Calculated properties

## GeSi2N4 [Cc], -3% uniaxial strain along [001]
PBEsol results
unit-cell edge length a: 6.491 Å
b-axis length: 9.394 Å
length of lattice vector c: 5.516 Å
ρ_calc: 4.402 g/cm3
⟨dNN⟩: 1.741 Å
d_min(N–first shell): 1.716 Å

## Cr2PtSe2Te4 [P3m1]
rev-vdW-DF2 results
unit-cell edge length a: 3.847 Å
length of lattice vector c: 16.68 Å
ρ_calc: 7.512 g/cm3
⟨dNN⟩: 2.622 Å